Simulation summary

BaCa3Se4 (Pm-3m)
functional: GGA-PBEsol
m_h* (harmonic average over directions): 0.399 mₑ
polycrystalline shear modulus in the Voigt-Reuss-Hill approximation: 29.53 GPa
E_Hill: 73.50 GPa
maximum phonon frequency at Γ (simulation cell): 190.3 cm-1
formation energy referenced to the Fm-3m phases of BaSe and CaSe: 88.83 meV atom⁻¹
Poisson's ratio (Voigt–Reuss–Hill average): 0.244

orthorhombic SnSi3CGe3 (Pmm2, orthorhombic)
functional: r2SCAN meta-GGA
m_h* (harmonic average over directions): 0.138 mₑ

rhombohedral YInS2 (R-3m, rhombohedral)
functional: optB88-vdW
m_h* (harmonic average over directions): 0.310 mₑ
polycrystalline shear modulus in the Voigt-Reuss-Hill approximation: 26.43 GPa
E_Hill: 66.88 GPa
elastic modulus C11: 87.14 GPa
elastic modulus C12: 24.04 GPa

SrAgSeCl (P4/nmm)
functional: r2SCAN meta-GGA
m_h* (harmonic average over directions): 0.745 mₑ

cubic LiCuS (F-43m, cubic)
functional: SG4
m_h* (harmonic average over directions): 0.440 mₑ
polycrystalline shear modulus in the Voigt-Reuss-Hill approximation: 44.95 GPa
E_Hill: 113.0 GPa
elastic modulus C11: 126.7 GPa
elastic modulus C12: 52.91 GPa

monoclinic ordered AuGaSe1.5S0.5 (Pm, monoclinic)
functional: DFT-LDA
m_h* (harmonic average over directions): 0.534 mₑ

monoclinic ordered Pb2HgSeTe0.5S1.5 (C2, monoclinic)
functional: GGA-PBEsol
remark: doubtful: the gap is so narrow that the bands may be inverted
m_h* (harmonic average over directions): 0.599 mₑ

rhombohedral NiCr2SnO6 (R3, rhombohedral)
functional: r2SCAN meta-GGA
remark: doubtful
m_h* (harmonic average over directions): 4.279 mₑ

tetragonal SrMgSF2 (P4mm, tetragonal)
functional: GGA-PBEsol
remark: doubtful
m_h* (harmonic average over directions): 0.814 mₑ

trigonal CdBeSSe (P3m1, trigonal)
functional: MS-B86bl
m_h* (harmonic average over directions): 0.536 mₑ

rhombohedral HgZn2S3 (R3m, rhombohedral)
functional: MS0
m_h* (harmonic average over directions): 0.406 mₑ

hexagonal LiTiNO (P-6m2, hexagonal)
functional: SCAN
m_h* (harmonic average over directions): 1.136 mₑ